rev-vdW-DF2 predicts that CHNH2 adsorbed on Ir(111) has a shortest bond from adsorbate C to surface Ir of 2.06 Å, a shortest bond from adsorbate N to surface Ir of 2.13 Å, a C-H bond length within the adsorbate of 1.10 Å, a C-N bond length within the adsorbate of 1.48 Å and a N-H bond length within the adsorbate of 1.03 Å.